| Crystal | Symmetry | Case | experiment | Method | Remark | Result |
|---|---|---|---|---|---|---|
| paraelectric BaAl₂O₄ | - | [11̄00]–[0001] shear strain: +1.8% | unstrained BaAl2O4 (P63): band gap 5.8 eV (approximate) | HSE06 hybrid DFT | - | calculated smallest direct gap 5.793 eV |
| rhombohedral ordered In₀.₇₅Al₀.₂₅P | R3m, No. 160 | - | - | DFT (PBEsol) | doubtful | mean electronic relative permittivity 10.33; long-wavelength refractive index (mean over directions) 3.214 |
| tetragonal NiAuSn | I4/mmm, No. 139 | +1.5% uniaxial deformation along [100] | - | r2SCAN meta-GGA | - | lattice constant c 12.50 Å; density 11.94 g/cm³; mean distance to the nearest neighbour 2.667 Å; shortest distance from Ni to its first shell of neighbours 2.644 Å; longest distance from Ni to its first shell of neighbours 2.886 Å; mean transverse strain -0.484 % |
| BaSrSbF | P4/nmm | - | - | DFT-LDA | - | hole mass (harmonic mean over directions) 0.713 m_e |
| orthorhombic CuAgSn₈ | C222, No. 21 | - | - | DFT (PBEsol) | - | density of states within about 0.2 eV of the Fermi level 0.471 states/eV per atom |
| orthorhombic SnPtS₂Se₂ | Imm2, No. 44 | - | - | r2SCAN meta-GGA | - | mean electron effective mass 0.41 m_e |
| orthorhombic CBrN | Pmmn, No. 59 | - | - | r2SCAN+D3(BJ) | - | lowest optical phonon at the zone centre (negative if imaginary) 53.45 cm⁻¹ |
| Mg2CdZnSe4 | R3m | - | - | MACE-MPA-0 (machine-learned potential) | - | lowest optical phonon at the zone centre (negative if imaginary) 36.13 cm⁻¹ |
| PdTeSe | P3m1 | - | - | rev-vdW-DF2 | - | density of states within about 0.4 eV of the Fermi level 0.469 states/eV per atom |
| rhombohedral SnCu | R3̄m, No. 166 | - | - | BEEF-vdW | doubtful | mean Fermi velocity 11.90 10⁵ m/s |
| Ta2NbN3 | P63/mmc | - | - | PET-MAD-S 1.6 (machine-learned potential) | - | formation energy -1.1 eV/atom |
| orthorhombic AlBNP | Pmm2, No. 25 | - | - | r2SCAN meta-GGA | - | lattice constant a 2.797 Å; lattice constant b 3.345 Å; lattice constant c 4.771 Å; density 3.079 g/cm³; mean distance to the nearest neighbour 1.796 Å |